At the HSE06 level, the V_S^0 defect (site 2 of 3) in BeZn5S3Se3 (Cm) (vs. pure elements, 36 atoms/cell) shows a formation energy of 3.84 eV.
At the PBEsol level, the V_N^0 defect (site 3 of 5) in InAl5N5P (Cm) (vs. pure elements, 36 atoms/cell) shows a formation energy of 4.26 eV.
At the r2SCAN level, the V_P^0 defect (site 4 of 6) in Ga7P6Sb (R3m) (vs. pure elements, 42 atoms/cell) shows a formation energy of 3.87 eV.
According to PBEsol, the N_P^0 defect in Ga4N2PAs (Cm) (vs. pure elements, 32 atoms/cell) has a formation energy of -0.16 eV.
At the HSE06 level, a neutral Cd vacancy (site 3 of 3) in Rh2Cd5 (Pbam) (28-atom cell, Rh-rich) (remark: doubtful: it includes the strain energy of another functional's geometry) shows a formation energy of 0.73 eV.
According to r2SCAN+SOC, the In_Sc^0 defect in ScCuIn (P31m) (vs. pure elements, 27 atoms/cell) has a formation energy of 1.51 eV.
According to PBEsol, the V_H^0 defect in Cs3H2Br (P-3m1) (vs. pure elements, 24 atoms/cell) has a formation energy of 0.79 eV.
At the r2SCAN+SOC level, a neutral Al-on-Ag antisite (site 3 of 4) in Ag8Al3 (C2/m) (33-atom cell, Al-rich) (remark: doubtful: it includes the strain energy of another functional's geometry) shows a formation energy of -0.03 eV.
At the vdW-DF2 level, the V_Ag^0 defect (site 2 of 2) in AgS2 (Cc) (36-atom simulation cell, S-rich chemical potentials) (remark: doubtful: it includes the strain energy of another functional's geometry) shows a formation energy of 0.55 eV.
According to r2SCAN, the Pt_Y^0 defect in YPtAuIn (F-43m) (vs. pure elements, 32 atoms/cell) has a formation energy of 2.88 eV.
According to LAK, a neutral He interstitial in AcZn2PN4 (I-42m) (32-atom cell, from the pure elements) (remark: doubtful: it includes the strain energy of another functional's geometry) has a formation energy of 2.05 eV.
At the PBEsol level, a neutral Te-on-Se antisite (site 4 of 8) in a sheet of Mo5Se8Te2 (30-atom cell, from the pure elements) shows a formation energy of 0.70 eV.
At the PBEsol level, the V_Zn^0 defect (site 2 of 3) in HgZn2S3 (Pmm2) (vs. pure elements, 48 atoms/cell) shows a formation energy of 3.65 eV.
At the PET-OMat-S+D3(BJ) (machine-learned potential) level, the V_Sc^0 defect (site 2 of 2) in Y2Sc2GaN5 (R3m) (vs. pure elements, 30 atoms/cell) shows a formation energy of 9.74 eV.
At the PET-OMat-S (machine-learned potential) level, the Sr_i^0 defect in Sr6AuN (C2/m) (vs. pure elements, 32 atoms/cell) shows a formation energy of 1.35 eV.
According to PBEsol, the F_i^0 defect in Hg2STe (I-42d) (vs. pure elements, 32 atoms/cell) has a formation energy of -1.29 eV.